{"formula": "Ba2 F2 Li2 S1 Te1", "sg": "P4mm", "xc": "MN15", "calculated smallest direct gap [eV]": 4.559}
{"formula": "Rb3KCu2Sb2", "sg": "Pm", "case": "-3.6% uniaxial strain along [100], other dimensions held", "xc": "HSE06", "calculated smallest direct gap [eV]": 1.825}
{"formula": "Na2 Se3 Si1", "sg": "Cmc2_1", "xc": "LDA", "calculated smallest direct gap [eV]": 2.352}
{"formula": "MgHgS2", "sg": "P3m1", "xc": "DD-r²SCANH", "calculated smallest direct gap [eV]": 2.157}
{"formula": "C6H9N3S2", "sg": "P2_1", "case": "+3% biaxial strain in the (001) plane", "xc": "DD-r²SCANH", "calculated smallest direct gap [eV]": 4.365}
{"formula": "Cs1 F6 In2 K1", "sg": "R3", "case": "+0.8% biaxial strain in the (10-10) plane", "xc": "r2SCAN", "calculated smallest direct gap [eV]": 3.690}
{"formula": "C1 S2", "sg": "Pnma", "xc": "HSE06+D3", "calculated smallest direct gap [eV]": 4.328, "hole mass (harmonic mean over directions) [m_e]": 2.136}
{"formula": "C5H13N3O3", "sg": "P-1", "case": "-2% biaxial strain in the (001) plane", "xc": "HSE06+D3(BJ)", "calculated smallest direct gap [eV]": 5.808, "energy relative to the unstrained cell [meV/atom]": 0.985, "mean in-plane stress, positive in tension [GPa]": -0.811}
{"formula": "Cd2 S3 Se1 Sn2", "sg": "R-3m", "xc": "HSE06", "calculated smallest direct gap [eV]": 0.817}
{"formula": "C4H8I4Sn", "sg": "P-42_1c", "xc": "HSE06+D3", "calculated smallest direct gap [eV]": 4.234}
{"formula": "F1 Tl1", "sg": "Cmcm", "xc": "HSE06", "calculated smallest direct gap [eV]": 2.855}
{"formula": "C4MnNS5", "sg": "C2/c", "case": "at 4 GPa", "xc": "HSE06", "calculated smallest direct gap [eV]": 1.631, "hole mass (harmonic mean over directions) [m_e]": 0.956}
{"formula": "Ge1 O4 Sn1", "sg": "C2", "case": "at 5 GPa", "xc": "HSE06@PBE", "calculated smallest direct gap [eV]": 3.201}
{"formula": "Te2O3F2", "sg": "P-1", "case": "+3.6% uniaxial strain along [100]", "xc": "r²SCAN+D3(BJ)", "calculated smallest direct gap [eV]": 3.978}
{"formula": "As1 K3 P2", "sg": "C2/c", "xc": "HSE06", "calculated smallest direct gap [eV]": 1.216}
{"formula": "C2H6Cl5TaTe", "sg": "Cmc2_1", "case": "at 2 GPa", "xc": "HSE06+D3(BJ)", "calculated smallest direct gap [eV]": 2.589, "hole mass (harmonic mean over directions) [m_e]": 1.321}